DFT results

When CrF6MgTl (Ima2, orthorhombic) is calculated with r2SCAN+U, the largest local spin moment inside an integration sphere is 2.39 Bohr magnetons, the mean spin splitting ⟨ΔEs⟩ of the filled bands (topmost 1 eV) is 0.007 eV, the mean spin-splitting energy over the first 1 eV of the unoccupied bands is 0.008 eV and the energy difference E_non-AM − EAM between the most stable non-altermagnetic and altermagnetic orders is -0.1 meV per magnetic atom.